Calculated properties

monoclinic Sr₃Y₂PuN₆ (C2/m) / DFT (r2SCAN) / E above hull 8 meV atom⁻¹ / cohesive energy per atom 5.14 eV/atom / theoretical density 6.63 g/cc / heat of formation with spin-orbit effects included -1.377 eV/atom